DFT results

A C atom (in C2H8NSi; bonded to 3 H and C) of the adsorbed product of the step O-SiH2(NEt2)* → O-SiH2(NHEt)* + CH2=CH2 (earlier: SiH2(NEt2)2 binds at O-H and loses NEt2 as HNEt2) on silanol-terminated SiO2 (α-cristobalite, (101) face) with 4.9 single ≡Si–OH sites per nm² (coverage 0.61 per nm²) was studied in PBEsol ΔSCF on r²SCAN+rVV10 geometries (remark: its lab check passed, but had no case like this; the product may have lower forms), where its C 1s BE (vs. E_vac of the adsorbate-free surface, one-point calibration to experiment) equals 290.46 eV.